Calculations on SrRhBi2 intermetallic (space group P4/nmm) with r2SCAN+rVV10 (remark: the magnetic order is undecided) yield a magnetic moment of 0.10 μB/atom. Calculations on BaSr3Zr4O12 (barium strontium zirconium oxide) (space group Pm) with r²SCAN yield a formation energy of -3.58 eV/atom. Calculations on NpPd7 intermetallic (space group Fm-3m) with r²SCAN yield a largest atomic moment of 2.94 μB, a magnetisation of 0.00 T, a size of the spin polarisation at Fermi level of 0.00 % and a lead of parallel spins over the best other order of -77 meV per magnetic atom. Calculations on BaPbTi2O6 (space group P4mm) with HSE yield a volume of 12.9 Å³/atom. Calculations on SrCu4Si (space group Cmmm) with r²SCAN (remark: −2.87 eV and −2.71 eV on other faces) yield an adsorption energy of S by r2SCAN of -2.04 eV. With r²SCAN, we obtain for BaRhAl4 intermetallic (space group Pmma) a volume of 21.6 Å³/atom. As measured, DyFeO3 (Pnma) has a density of 7.816 g/cm³ (single crystal, X-ray density, X-ray diffraction). Calculations on DyFeO3 (space group Pnma) with r²SCAN yield a density of 7.92 g/cm³ and an energy above competing phases of -7 meV/atom. Calculations on BBaF2GaO3 (space group P6_3/m) with G0W0 with the Bethe-Salpeter equation (from r2SCAN) (remark: estimated for the indirect exciton, with the direct one at 8.17 eV) yield a calculated optical gap by G0W0 and the Bethe-Salpeter equation of 7.78 eV. With HSE, we obtain for terbium vanadate (TbVO4) (space group I4_1/amd) (remark: 4f levels left out) a calculated least direct gap of 4.49 eV and a calculated band gap with spin-orbit coupling of 4.49 eV. Calculations on interstitial nitrogen in Ba2Cu2S3 (barium copper sulfide) (space group C2/m) with the study of a defect (r2SCAN+rVV10, against HSE06's band edges) yield a defect's formation energy in mid-gap, under the growth that favours it of 3.20 eV and an interstitial's formation energy in mid-gap, from its element of 2.17 eV. With HSE, we obtain for Bi2S2Se (space group Pnma) a calculated band gap of 1.78 eV. Calculations on a (001)-oriented surface of PrRu2B (praseodymium ruthenium boride) (space group Pnma) with RPBE (remark: on (001), next to B and Ru) yield a barrier to splitting gaseous N2 in RPBE of 0.88 eV. With r²SCAN, we obtain for Hf24Si15Sb (space group Imm2) a shear modulus of 104 GPa and a Young's modulus of 253 GPa. With r²SCAN, we obtain for B2 GaRu(211) surface (space group Pm-3m) a surface energy of 2.15 J/m2. Calculations on a (100)-oriented surface of BiIrO4 (bismuth iridium oxide) (space group C2/c) with r²SCAN yield an adsorption energy of whole H2 in r2SCAN of -0.09 eV. Calculations on MnGaGe (manganese gallium germanide) (space group P4/nmm) with r²SCAN yield an elongation of the equilibrium shape of 1.134, a flatness of the equilibrium shape of 1, a share of the equilibrium shape on its main form of face of 51 %, a mean surface energy of the equilibrium shape of 1.00 J/m², a formation energy of a 5 nm particle of 0.011 eV per atom and a sphericity of the equilibrium shape of 0.95.